Calculated properties

[HSE06] Nb3Cr (space group P4/mmm, no. 123): calculated band gap = 0.00 eV
[HSE06] InAl2PSb2 (space group Cm): calculated band gap = 1.19 eV
[LDA] beta-quartz GeO2 (space group P6222, no. 180): calculated band gap = 3.17 eV [lab value: GeO2 (rutile, P42/mnm): optical gap 5.35 eV (direct-allowed transition)]
[WC] CrVHfN3 (space group P3m1, no. 156): calculated band gap = 0.00 eV
[r²SCAN0] WMoO6 (space group R3m), -1.5% biaxial strain in the (0001) plane: calculated band gap = 4.28 eV
[SCAN] SrHfFe4Ge4 (space group C2/m, no. 12): calculated band gap = 0.00 eV
[HSE06] TaNbWMo (space group F-43m, no. 216): calculated band gap = 0.00 eV
[HSE12s+SOC] Bi6Se5 (space group C2/m, no. 12): calculated band gap = 0.00 eV